Calculated properties

Formula; System; Theory; Remark; Result
monoclinic zirconium(IV) oxide; Nb atom occupying a Zr lattice site (Nb_Zr), minimum-energy configuration at every charge state; r2SCAN; not checked against measurements; relaxation volume ΔV_rel of the 0 charge state -1.7 Å3
AsMe3 adsorbed on α-cristobalite SiO2(101) with 4.9 single silanols per nm²; coverage 0.61 per nm², intact; HSE06-D3//r²SCAN+rVV10; the same calculation in r2SCAN+rVV10 missed its lab check; adsorption energy, negative when adsorption is favourable -0.68 eV
adsorbate-free amorphous InGaZnO4; etch step COF2(g) → COF (on 1 Ga and 1 O) + F (on 2 Zn) (COF2 breaking its C-F bond), simulation cell of 1.16 nm²; r²SCAN+rVV10; "one patch of a glass that a learned potential made; charges from the smooth valence density"; net charge of the gas-derived atoms from Bader analysis of the adsorbed product state -0.20 e
clean Si(001)-(2×1) with rebonded SB steps; reaction SiH3CH3(g) → SiH2CH3* + H* (dissociative adsorption) at the two atoms of the upper terrace's last dimer (bare Si and bare Si), A = 4.73 nm² per surface cell; HSE06-D3(BJ)//r²SCAN+rVV10; "not checked against measurements; a structure isn't fully relaxed; the steps were kept buckled, though a level form with spins is lower in some methods"; adsorption energy before reaction (negative if bound) -0.54 eV
wurtzite ZnO with Li on 16.7% of the cation sites and Al on 16.7% of the cation sites; stress-free, one quasi-random Zn32Li8Al8O48 cell; HSE06; the same calculation in r2SCAN+rVV10 missed its lab check; "high-frequency dielectric constant perpendicular to the c axis 3.35; ε_∞ parallel to c 3.41"
c-boron nitride; F atom occupying a N lattice site (F_N); DD-RSH-CAM; -; "double donor level (1+/2+) above E_v 4.36 eV; double donor level (1+/2+) below E_c 2.18 eV; donor level (0/1+) above E_v 5.26 eV; donor level (0/1+) below E_c 1.28 eV"
three-step thermal Ir ALD on Ir(111) (cyclopentadienyliridium dicarbonyl, then O2, then NH3); doses: 10 Pa for 2 s then 100 Pa for 10 s then 100 Pa for 10 s, with 5 s purges; a mean-field microkinetic model on r²SCAN+rVV10//rev-vdW-DF2 (worse than guessing on published processes); "this model missed its lab check; the precursor already loosens a ligand as it lands; the model has no sink for the precursor's carbon, so any that stays limits growth"; minimum temperature of the ALD window, scanned from 50 to 400 °C 225 °C
CHC adsorbed on Rh(111) with a precoverage of 4.0 CH3C nm⁻²; in-plane cell area 1.01 nm²; r²SCAN+rVV10//rev-vdW-DF2; "the same calculation in rev-vdW-DF2 missed its lab check on clean surfaces; the slab's lower magnetic state isn't used"; "ΔE_f [CH4(g)/H2(g) reference] 2.78 eV; change in adsorption energy relative to the clean surface (positive = weaker binding) 0.21 eV"